First-principles data

## oxygen migration along O–Si⁴⁺–O in amorphous SiO2 under +3.0% strain (model G, site 57, Si–O–Si angles of 130° and 131°)
PET-MAD (a learned potential) results
energy change ΔE of the diffusion jump: -0.225 eV
migration barrier: 1.57 eV